When an additional H atom in a-Ta4N (single cell, lowest-energy site, Ta neighbors at 1.95, 1.98, 2.06 and 2.09 Å) is calculated with r2SCAN (remark: a learned potential made the glass), the q_Bader(H) is -0.66 e, the rough estimate of the partial volume of hydrogen is 2.3 Å³ and the largest displacement magnitude among host atoms (on Ta) is 0.11 Å.
We ran DD-PBE0 on HSE06 geometries on a nitrogen–titanium defect pair (N(O)–Ti(Hf)) in monoclinic HfO2 in P21/c (charge 0, spin 1/2, on the O site with 3 Hf at a mean 2.08 Å, about C1 symmetry, nucleus: Hf with 6 O at 2.02 to 2.27 Å and 1 N at 2.22 Å, 2.22 Å from the atom with the most spin) (remark: hardly checked against measurements for such a metal; this charge is never the stable one; the isotropic part lacks core polarization) and found that its isotropic component of the ¹⁷⁷Hf hyperfine tensor is -15.9 MHz and its axial part (A∥ − A_iso)/2 of the ¹⁷⁷Hf hyperfine tensor is -0.54 MHz.
When the reaction O-WF5* + tBuOH → O-WF4(OtBu)* + HF (co-reactant's ligand exchange; following O-H* + WF6 → O-WF5* + HF; the grafted W is bonded to one O of the surface) on α-cristobalite SiO2(101) with 4.9 single silanols per nm² (1.63 nm² cell) is calculated with r2SCAN+rVV10 (remark: this method missed its lab check on barriers; a higher saddle may lie on the way), the ΔE‡ relative to the adsorbed reactants is 1.06 eV, the energy of the transition state with respect to the infinitely separated reactants is 0.05 eV and the reverse activation energy relative to the adsorbed products is 0.71 eV.
We ran CCSD(T)//ωB97X-D3(BJ) on the vapor-phase reaction of SiH(CH3)3 with SiH3N(CH3)2 to form SiH(CH3)2(N(CH3)2) and SiH3CH3 (remark: not checked against measurements) and found that its enthalpy change from reactants to products at 298 K is -6.3 kJ mol⁻¹.